Simulation summary

| Compound | Symmetry | Case | Method | E$_{f}$ [eV/atom] | lab value |
|---|---|---|---|---|---|
| Rb$_{2}$Ba$_{2}$As | R$\bar{3}$m | - | optB86b-vdW | -0.5 | - |
| Ta3Mn8Al5 | I4/mmm | - | r²SCAN | -0.2 | - |
| Mn$_{4}$NCl$_{5}$ | C222 | - | r2SCAN+U+rVV10 | -1.2 | - |
| NaCaNiH$_{6}$ | F$\bar{4}$3m | - | r²SCAN | -0.4 | - |
| SmNi2Zn | Pmma | - | GGA-PBE | -0.4 | - |
| Re2B | Pnma | - | GGA-PBE | -0.2 | - |
| LaYAu2Si2 | P-6m2 | - | r²SCAN | -0.9 | - |
| BiF6Na | R-3 | - | r²SCAN | -2.3 | - |
| YVB4 | Cmmm | - | r²SCAN | -0.8 | - |
| Pd$_{2}$Be | I4/mmm | - | r²SCAN | -0.5 | - |
| (SF$_{3}$)(SOF$_{2}$)(SO$_{3}$F) | P1 | - | r²SCAN | -1.5 | - |
| YAlF$_{6}$ | Fm$\bar{3}$m | - | r2SCAN0 | -4.3 | - |
| Sc2Hf2Os2Cu | I4mm | - | r²SCAN | -0.5 | - |
| EuThB4C4 | P4/m | - | r²SCAN | -0.5 | - |
| Na$_{3}$Cu$_{8}$Se$_{8}$ | R$\bar{3}$m | - | r2SCAN+rVV10 | -0.5 | - |
| ThOTe | P4/nmm | - | GGA-PBE | -2.6 | - |
| Sr$_{2}$Sb | P$\bar{6}$2m | - | r²SCAN | -1.0 | - |
| Rb$_{2}$Ba$_{4}$S$_{5}$ | P$\bar{3}$m1 | no spin | r²SCAN | -2.0 | - |
| Ba$_{2}$LaMg$_{3}$ | P6$_{3}$/mmc | - | r²SCAN | 0.0 | - |
| alpha-MnAs | - | - | r²SCAN | -0.4 | formation enthalpy = -0.297 eV/atom (kaneite, single crystal, 298.15 K) |
| La$_{2}$Fe$_{2}$O$_{3}$Te$_{2}$ | I4/mmm | - | r²SCAN | -2.1 | - |
| CeCoSi2 | Cmcm | - | r²SCAN | -0.7 | - |
| SmYSb | I4/mmm | - | r²SCAN | -1.0 | - |
| Mn$_{5}$O$_{8}$ | C2/m | - | PBE+U | -1.9 | - |
| CsB2F7 | Imm2 | - | GGA-PBE | -2.9 | - |
| Lu$_{4}$Zn$_{15}$ | Pmmm | - | r²SCAN | -0.3 | - |
| Ag$_{2}$InGaTe$_{4}$ | I$\bar{4}$ | - | HSE | -0.4 | - |
| EuFe$_{2}$Os$_{2}$B$_{4}$ | P$\bar{4}$ | - | GGA-PBE | -0.4 | - |
| NaAg2SI | P4/mbm | - | r2SCAN+rVV10 | -0.6 | - |
| NaCuFe$_{2}$Se$_{3}$S | Cm | - | r²SCAN | -0.6 | - |
| Eu2TiO4 | I4/mmm | - | r²SCAN | -3.4 | - |
| BaMn$_{2}$(PO$_{4}$)$_{2}$ | P$\bar{3}$ | - | r²SCAN | -2.6 | - |